When lone Cs atom on a substrate-free pristine 1H-MoTe2 single layer (at the preferred binding site) is calculated with r2SCAN+rVV10 (remark: the spin state depends on the k-mesh), the Hirshfeld moment of Cs is 0.00 μB and the net spin moment is 1 μB. When single Cs atom on free-standing monolayer 1H-MoS2 with one S of the top layer substituted by O (adsorbed from above) is calculated with r2SCAN+rVV10 (remark: the spin state depends on the k-mesh), the Hirshfeld moment of Cs is 0.00 μB and the net spin moment is 1 μB. When one cesium atom on an unsupported, defect-free monolayer of 1T-HfSe2 (at the transition state for crossing the sheet) is calculated with r2SCAN+rVV10 (remark: the spin state depends on the k-mesh), the Hirshfeld moment of Cs is 0.00 μB and the net spin moment is 1 μB.